Task: estimate the r2SCAN+rVV10 with HSE06 band edges result for Au on In's site in In3AlAs4 in P-43m (an ordered alloy) (remark: spin-orbit coupling matters here, and is left out; less sure for a partly filled d or f shell).
Answer: acceptor level (0/1-) above Ev 0.61 eV and acceptor level (0/1-) below Ec 0.43 eV

Task: estimate the DFT-r2SCAN result for a pair made of a C substitutional on O and a C substitutional on Al in α-aluminum(III) oxide (in its lowest form at each charge) (remark: not checked against measurements).
Answer: algebraically smallest eigenvalue of Pij, the elastic dipole tensor, in the -1 charge state with EF at the valence-band edge (positive if the crystal expands) 3.0 eV, second-largest principal value of the elastic dipole tensor Pij at q = -1 with the Fermi level at the valence band edge (positive sign for expansion) 4.5 eV and largest elastic dipole eigenvalue at charge -1, Fermi energy at the valence-band maximum (positive if the lattice expands) 7.7 eV

Task: estimate the PBEsol on r2SCAN+rVV10 geometries result for a free-standing (100) film of 6 cation layers cut from polar orthorhombic (Pca21) HfO2 (polar axis c, 1×2 cell, bare, doped with 1 Mg for Hf and 1 O vacancy per 51 Å² cell, dopants in the second cation layer) (remark: not checked against measurements).
Answer: energy of solution of Mg from B1 MgO, releasing monoclinic HfO₂ 0.775 eV per Mg and doping-induced change in the vacuum level difference (dopant-side surface minus opposite surface) 0.17 eV

Task: estimate the HSE06 at r2SCAN's lattice result for a pair made of a Cl substitutional on Te and an As substitutional on Te in zinc-blende cadmium(II) telluride (charge 0, Cs symmetry) (remark: the structure may be metastable in r2SCAN).
Answer: average Cl–Cd bond length (3 bonds of the defect Cl, 64-site supercell, single k-point) 2.795 Å

Q: What does HSE06 on r2SCAN+rVV10 geometries give for (Mg, Zr)-codoped w-GaN with Mg on 8.33% and Zr on 8.33% of cation sites ((0001) film at -2% biaxial strain, one quasi-random Ga40Mg4Zr4N48 cell, uniform polarization reversal through the layered hexagonal structure)?
A: The calculated band gap (at the transition state) is 3.0 eV.

Q: What does r2SCAN with HSE06 band edges give for a P substitutional on O in orthorhombic MgZnO₂ in Pmc2₁, #26 (an ordered alloy, on the 2a site with 2 Mg + 2 Zn neighbours at a mean 1.98 Å) (remark: this method missed its lab check on levels)?
A: The no-phonon line energy for hole trapping by the defect in charge state -1 is 2.83 eV, the lattice reorganization energy λ (h⁺ capture, initial q = -1) is 0.74 eV, the average phonon energy ⟨ħω⟩ for hole trapping at a defect of charge -1 is 47 meV, the lower bound on the electron–phonon coupling strength (Huang–Rhys S) for hole capture at defect charge -1 is 15.7, the classical barrier for nonradiative hole capture in charge state -1 is 1.48 eV and the spectral width of the emission at room temperature (h⁺ capture, initial q = -1) is 0.52 eV.

Task: estimate the harmonic transition-state theory on RPBE//rev-vdW-DF2 result for the step C₂H₂* → CHC* + H* on Si-precovered CsCl-type RuSi(110) (Ru/Si termination, 14.4 Si nm⁻²) (0.97 nm² cell) (remark: the surface itself rearranges; an adsorbed state may be short-lived; the barrier may be too high, as the path starts above the reactants' lowest state; the barrier may be too low, as DFT didn't follow the whole path).
Answer: log10(k1/s⁻¹), forward step, T = 200 °C -5.7, log10(k1/s⁻¹), forward step, T = 300 °C -2.4 and log10(k1/s⁻¹), forward step, T = 400 °C 0.0

Task: estimate the binary-encounter-Bethe (BEB) theory on G0W0 levels//ωB97X-D3(BJ) result for gaseous CH2FI (name: fluoroiodomethane) (remark: this method missed its lab check).
Answer: maximum of the total ionization cross section σ_ion(E) for electron collisions 8.86 Å²